Calculated properties

crystal  symmetry  system  functional  remark  E_surf [J m⁻²]
AlPtRhMn (110)  F-43m  8.6-Å-thick slab  r²SCAN  -  1.81
Y5RhPd4  P4/mmm  (110) surface, 9.8 Å film  PET-OMat-S (machine-learned potential)  -  0.91
MnNb8 (100)  I4/mmm  19.3-Å-thick slab  r²SCAN  -  2.42
Ga3Pd2RhSc3 (10-10)  P-62m  12.6-Å-thick slab  GGA-PBEsol  -  1.78
Ba2RhNi2  R-3m  (11-20) surface, 4.2 Å film  GGA-PBEsol  -  0.87
ordered Rb2Se0.5Te0.5 (11-20)  R-3m  11.6-Å-thick slab  GGA-PBEsol  -  0.20
La3GeS2 (11-20)  P-3m1  10.6-Å-thick slab  optB86b-vdW  doubtful: it includes the strain energy of another functional's geometry  1.21
Au6Ba2Ge3 (10-10)  P-62m  13.6-Å-thick slab  PET-OMAD-S (machine-learned potential)  -  0.52
Al4Ir5Mo (101)  P4/mmm  8.6-Å-thick slab  HSE  doubtful: it includes the strain energy of another functional's geometry  3.06
In2CuPd8 (100)  C2/m  13.3-Å-thick slab  r2SCAN+SOC  doubtful: it includes the strain energy of another functional's geometry  1.44
Au3V (110)  P4/nmm  11.0-Å-thick slab  GGA-PBEsol  -  1.41
Cu2Au13 (110)  P-1  7.9-Å-thick slab  HSE  doubtful: it includes the strain energy of another functional's geometry  1.05
Be2Zr  P6/mmm  (10-11) surface, 9.2 Å film  GGA-PBEsol  doubtful: the cells may differ in a second way, such as a distortion that only some of them made, so their differences needn't come from the stated change  1.89
Hf3ZrC4  P4/mmm  (110) surface, 11.6 Å film  GGA-PBEsol  -  1.93
Al2GaAs3 (10-10)  P63mc  10.4-Å-thick slab  r²SCAN  -  0.72
VBaAs2O8 (100)  C2/m  4.1-Å-thick slab  r²SCAN  -  1.36